AlN(0001) with a full mixed monolayer on the first-layer Al atoms (75% NH₂, 25% NH₃), band of the N-H stretch of hydrogen-bonded NH3 bonded to Al (the higher in wavenumber of 2 such; 3 modes per cell), 1.0 nm² surface cell | GGA-PBEsol (remark: not checked against measurements; the slab has an unscreened polarization field; rough, from few k-points) | infrared intensity per cell, sum of the two in-plane polarizations: 2800 km/mol
gaseous benzotriazole, C atom (bonded to H and 2 C; C-C 1.38 to 1.40 Å), isolated molecule | PBEsol ΔSCF on r2SCAN+rVV10 geometries | C 1s core ionization energy (vacuum-level reference, calibrated using one measured peak): 290.64 eV | C 1s core-level shift with respect to C bound to 4 H atoms in gaseous CH₄: -0.19 eV
lone silver adatom on the graphene surface | r2SCAN+rVV10 (remark: this method missed its lab check on metal adatoms) | energy change on adsorbing an isolated atom on the surface (negative if bound): -0.274 eV
In-Zn-O in the amorphous phase (In:Zn at. ratio 1:1), H atom (neighbours Zn at 1.69 Å (which has 3 O), Zn at 1.84 Å (4 O), In at 2.20 Å (5 O); nearest O at 2.67 and 2.69 Å) at interstitial H (charge -1; as H on metal; nearest metals Zn at 1.7 Å, Zn at 1.8 Å, In at 2.2 Å, Zn at 3.3 Å and Zn at 3.3 Å) | r²SCAN (remark: such values missed their lab check, which had only other elements; a learned potential made the glass; usually not the lowest form at this charge; includes a lasting rearrangement of the glass) | ²H quadrupolar coupling constant (C_Q): 0.048 MHz | ηQ: 0.58
a-In-Ga-Zn-O (In:Ga:Zn = 2:1:1) containing an O_i defect, at a site where it rests at charge 0 as a peroxide ion, with O bonded to Zn at 2.09 Å, Zn at 2.13 Å, In at 2.36 Å, and O bonded to Ga at 1.95 Å, Zn at 2.08 Å, In at 2.36 Å | HSE (remark: a learned potential made the glass; not checked against measurements, and a related check on crystals missed; the RPA puts such levels lower in energy; one site in one model; includes a lasting rearrangement of the glass) | (0/-2) CTL below the CBM: 0.97 eV
the gas-phase reaction [Ta(NH2)5]2 → 2 Ta(NH2)5 | a collision-limit estimate on ωB97M(2)//PBE0-D3(BJ) (remark: not checked against measurements) | upper bound on log10(k∞/s⁻¹) at 200 °C: 4.9 | upper bound on log10(k∞/s⁻¹) at 300 °C: 7.8 | upper bound on log10(k∞/s⁻¹) at 400 °C: 9.7
amorphous Si₃N₄ with 4.3 NH₂ and 4.3 NH per 100 Å² of surface, reaction C2H5S2* → C2H4S + S* + H* at a full inhibitor layer of 1,2-ethanedithiol (bound by ethanedithiol + NH2* → C2H5S2* + NH3; 3.4 per nm²), surface cell area 1.16 nm² | transition-state theory on rev-vdW-DF2//r2SCAN+rVV10 (remark: r2SCAN+rVV10 missed its lab check on layers' densities and losses; its edge-sharing tetrahedra may be unusually reactive; one patch of a glass that a learned potential made; other bonds change too; the reference surface relaxed to a lower form; the slab has a lower form) | log10 of the net rate per site in s⁻¹ at 150 °C, ignoring competing reactions: -11.2 | log10 of the net rate per site in s⁻¹ at 250 °C, ignoring competing reactions: -6.7 | log10 of the net rate per site in s⁻¹ at 350 °C, ignoring competing reactions: -3.6 | log10 of the net rate per site in s⁻¹ at 450 °C, ignoring competing reactions: -1.4
bare (110) face of tungsten, reaction HfCpCl3 → Hf(C5H5)Cl2* + Cl* (HfCpCl3 = trichloro(cyclopentadienyl)hafnium), cell footprint 1.13 nm², gas pressure set to 10 Pa | transition-state theory on rev-vdW-DF2//r2SCAN+rVV10 (remark: this method missed its lab check on sticking probabilities; an upper limit; no saddle was found; the adsorbed molecule has a nearly broken bond) | log10 of the net rate per site in s⁻¹ at 150 °C, ignoring competing reactions: 4.1 | log10 of the net rate per site in s⁻¹ at 250 °C, ignoring competing reactions: 4.1 | log10 of the net rate per site in s⁻¹ at 350 °C, ignoring competing reactions: 4.1 | log10 of the net rate per site in s⁻¹ at 450 °C, ignoring competing reactions: 4.0
amorphous SiO₂ with a surface OH concentration of 4.1 × 10¹⁴ cm⁻², etch step (*O)SiF3 + H2O(g) → *OH + SiF3(OH)(g) (H2O breaking the last Si-O back bond; once the site has reacted with 2 HF), site with one Si atom initially bonded to three F (1.56, 1.57, 1.57 Å) and one O (1.60 Å), 1.45 nm² surface cell | ωB97M-V//r2SCAN+rVV10 with a CCSD(T) cluster correction (remark: not checked against measurements; one patch of a glass that a learned potential made; one site of one small amorphous model; the surface is metastable, as it has a lower form) | ΔE_ads before reaction (negative if bound): -0.40 eV | net reaction energy including product desorption, relative to the separated reactants: 0.41 eV | energy of reaction from the isolated reactants to the adsorbed products, without desorption: -0.29 eV
bare (111) face of copper, reaction MoO2Cl2 → MoO2Cl* + Cl* at a full inhibitor layer of acetic acid (bound by AcOH → C2H3O2* + ½ H2; 6.7 per nm²), surface cell area 1.48 nm² | rev-vdW-DF2//r2SCAN+rVV10 (remark: not checked against measurements; the inhibitors move aside, over an unknown barrier) | adsorbed-product state energy with respect to the isolated reactants: -0.60 eV
gaseous RuCl(CO)3⁻, singlet, anion of: tricarbonylchlororuthenium | ωB97X-D3(BJ) | ZPE correction: 0.705 eV | lowest harmonic vibrational frequency: 48 cm^-1 | highest vibrational frequency in the harmonic approximation: 2100 cm^-1
H/Si(001)-(2×1), reaction H* + H* → H2(g) (recombinative desorption; both atoms leave one Si atom) with both atoms from the first of two neighbouring top atoms that aren't dimerised (SiH-H and GeH-H), 2.36 nm² supercell | transition-state theory on ωB97M-V//r2SCAN+rVV10 (remark: r2SCAN+rVV10 missed its lab check on barriers) | log₁₀ of the first-order rate constant for barrier crossing at 400 °C, in s⁻¹: -1.2 | log₁₀ of the first-order rate constant for barrier crossing at 600 °C, in s⁻¹: 2.2 | log₁₀ of the first-order rate constant for barrier crossing at 800 °C, in s⁻¹: 4.3 | log₁₀ of the first-order rate constant for barrier crossing at 1000 °C, in s⁻¹: 5.8
hexagonal La2O3 (space group P-3m1), Si on La's site next to a vacancy of La, in its lowest form at each charge | DD-r2SCAN (remark: not checked against measurements) | algebraically smallest eigenvalue of Pij, the elastic dipole tensor, in the -2 charge state with EF at the valence-band edge (positive if the crystal expands): -12.9 eV | second-largest principal value of the elastic dipole tensor Pij at q = -2 with the Fermi level at the valence band edge (positive sign for expansion): -7.6 eV | elastic dipole tensor, max. principal value (q = -2, EF at VBM, > 0 for expansion): 1.1 eV
amorphous HfO₂ on an amorphous InGaZnO₄ substrate, O atom (bonded to 2 Zn at 1.85 to 1.89 Å and 1 In at 2.01 Å; 2.8 Å from the defect's centre; 0.2 Å into the amorphous InGaZnO4 from the interface) at an O vacancy with added F (charge +1; 2.6 Å into the amorphous InGaZnO4 from the interface) in a stack | r2SCAN ΔSCF on HSE06 geometries (remark: atoms' shifts narrowly missed their lab check; one small model of the interface; includes a wider rearrangement of the stack) | O 1s chemical shift relative to the same atom in the absence of the defect: 0.51 eV
silicon-doped ZrO₂, antipolar orthorhombic phase (Pbca), dopant concentration 6.25% of cation sites, lattice-matched to the polar phase's (001) plane under +3% biaxial strain, own minimum-energy orientation, cation disorder from a single Zr₃₀Si₂O₆₄ SQS | r2SCAN+rVV10 | effective coordination of Si atoms: 3.9 | d_mean(Si), bond length: 1.674 Å | effective coordination of Zr atoms: 6.6 | d_mean(Zr), bond length: 2.163 Å | effective coordination of O atoms: 3.0 | d_mean(O), bond length: 2.099 Å
gaseous SnF4(CO), name: carbonyltetrafluorotin | PBE0-D3(BJ)//ωB97X-D3(BJ) (remark: not checked against measurements; DFT may falsely share the charge between the ion's pieces) | adiabatic IE to a weakly bound cationic complex of fragments: 12.06 eV